Computed values

* MnSO4·H2O (C2/c): a test of r2SCAN+U's magnetic order (no splitting calculated) mean altermagnetic splitting in HSE06 0.000 eV
* Rb₂PdCr₂Te₄ (No. 134): a test of r2SCAN+rVV10's magnetic order (no splitting calculated) (remark: not an altermagnet) mean altermagnetic splitting in HSE06 0.000 eV
* LaMo₂O₆ (No. 7): HSE06 mean altermagnetic splitting in HSE06 0.011 eV
* CrSbO4 (I41md): a study of an altermagnet's splitting in HSE06 (with r2SCAN+U's k-mesh correction) (remark: from a coarse k-mesh) mean altermagnetic splitting in HSE06 0.082 eV
* SrMoN₂ (No. 33): a test of r2SCAN's magnetic order (no splitting calculated) (remark: not an altermagnet) mean altermagnetic splitting in HSE06 0.000 eV
* Cu₂Ge₃O₈ (No. 12): a test of r2SCAN+U's magnetic order (no splitting calculated) (remark: not an altermagnet) mean altermagnetic splitting in HSE06 0.000 eV
* BaFe2O4 (I41/a): HSE06 mean altermagnetic splitting in HSE06 0.277 eV
* Gd₄Mo₄O₁₁ (No. 55): HSE06 mean altermagnetic splitting in HSE06 0.003 eV
* V₃Si₂O₈ (No. 5): HSE06 mean altermagnetic splitting in HSE06 0.014 eV
* CuO (No. 131): a test of r2SCAN+U's magnetic order (no splitting calculated) (remark: not an altermagnet) mean altermagnetic splitting in HSE06 0.000 eV
* CaCuCoF₇ (No. 15): HSE06 mean altermagnetic splitting in HSE06 0.059 eV
* SnTcO₄ (No. 109): HSE06 mean altermagnetic splitting in HSE06 0.146 eV
* CsCoO₂ (No. 43): HSE06 mean altermagnetic splitting in HSE06 0.044 eV
* Ni₂PtO₄ (No. 55): a test of r2SCAN+U's magnetic order (no splitting calculated) (remark: not an altermagnet) mean altermagnetic splitting in HSE06 0.000 eV
* MnScO3 (Cc): a test of r2SCAN's magnetic order (no splitting calculated) (remark: not an altermagnet) mean altermagnetic splitting in HSE06 0.000 eV
* KV₂I₆ (No. 12): a test of r2SCAN+U+rVV10's magnetic order (no splitting calculated) (remark: not an altermagnet) mean altermagnetic splitting in HSE06 0.000 eV